Computed values

formula	symmetry	case	theory	remark	result
In-Ga-Zn oxide (amorphous, 4:2:3 metal atomic ratio)	-	H atom (neighbours In at 2.00 Å (which has 4 O), In at 2.01 Å (5 O), In at 2.32 Å (4 O); nearest O at 2.64 and 2.70 Å) at interstitial H (charge -1; as H on metal; nearest metals In at 2.0 Å, In at 2.0 Å, In at 2.3 Å, Zn at 3.0 Å and Zn at 3.0 Å)	HSE06 on r2SCAN geometries	such values missed their lab check, which had only other elements; a learned potential made the glass; usually not the lowest form at this charge; includes a lasting rearrangement of the glass	NQCC C_Q for ²H 0.040 MHz; EFG tensor asymmetry 0.62
(101)-oriented α-cristobalite SiO2 with a single-silanol surface concentration of 4.9 × 10¹⁴ cm⁻²	-	O atom (in ClH3MoO3; bonded to H and Mo; accepting an H bond from O; one of 2 alike) of the adsorbed product of the step O-MoCl2(OH)2* + H2O → O-MoCl(OH)3* + HCl (earlier: MoCl5 binds at O-H and loses Cl as HCl, then H2O replaces the grafted group's Cl with OH, releasing HCl (twice)), adsorbed at a surface density of 0.61 × 10¹⁴ per cm²	HSE06 ΔSCF on r2SCAN+rVV10 geometries	its lab check passed, but had no case like this; the product may have lower forms	O 1s binding energy (referenced to the vacuum level of the adsorbate-free surface, calibrated to one measured line) 537.39 eV; O 1s BE shift from the substrate signal -0.56 eV
cubic BN	F-43m	Be_B, charge -1, defect conc. 1E20 cm-3, w/o free-carrier scattering	r2SCAN + T-matrix and Boltzmann transport	this method missed its lab check on dopants that give free carriers; the defect's scattering is probably a little low	phonon thermal conductivity kph at 300 K for a Casimir length of 20 nm 64.4 W/m-K; phonon thermal conductivity kph at 300 K for a Casimir length of 100 nm 194 W/m-K; phonon thermal conductivity kph at 300 K for a Casimir length of 1000 nm 455 W/m-K
W (110), bare	-	reaction MeSH → CH3S* + H* (by C-H scission; MeSH = methanethiol), 1.13 nm² surface unit cell	optB88-vdW//r2SCAN+rVV10	r2SCAN+rVV10 missed its lab check on barriers	transition-state energy relative to the adsorbed state 0.83 eV; ΔETS (vs. separated reactants) -0.72 eV
gaseous ZnMePh⁻	-	doublet, anion of: methyl(phenyl)zinc	ωB97X-D3(BJ)	the ion is at best metastable	shortest center-to-ligand Zn-C distance 2.029 Å; longest Zn(center)–C(ligand) distance 2.038 Å; C–Zn–C interatomic angle 125 degrees
dimerized Si(100) (2×1) with a monolayer of H, one on each dimer atom	-	C atom (in C3H7O; bonded to H, O and 2 C) of reacted acetone (turned into C3H7O (with H from the slab, on Si)), adsorbed at a surface density of 0.85 × 10¹⁴ per cm²	r2SCAN+rVV10	other products may be lower	carbon–hydrogen bond length 1.10 Å; carbon–oxygen bond length 1.44 Å; min. C-C bond distance 1.51 Å; longest C-C bond distance 1.52 Å; z coordinate relative to the highest non-hydrogen atom of the slab without adsorbate 2.0 Å
anatase TiO2 with 1 Ba for Ti and 2 interstitial H in 8 formula units	-	lowest arrangement found, stress-free, space group Cm, the ideal anatase cell's axes a ≤ b	r2SCAN+rVV10	this method missed its lab check	soft-mode wavenumber along a 174 cm⁻¹; soft-mode frequency along the b axis 242 cm⁻¹; frequency of the c-polarised soft phonon 278 cm⁻¹; fraction of the a-axis ionic permittivity due to the soft mode 0.21; soft-mode share of the b-axis lattice permittivity 0.50; proportion of the ionic dielectric response along c arising from the soft phonon 0.15
gaseous YCl3(SMe2)	-	name: trichloro(dimethyl sulfide)yttrium	PBE0-D3(BJ)//ωB97X-D3(BJ)	not checked against measurements	vertical ionisation energy (VIE) 10.19 eV; IE_ad 9.13 eV; AEA to a weakly bound anionic complex of fragments 1.22 eV